First-principles data

Formula & Symmetry & System & Functional & Specific surface energy [J m⁻²] \\
\hline
Ba₁₂HgPt₅O₁₈ & P1̄, No. 2 & (23̄0) surface & DFT (r2SCAN) & 0.65 \\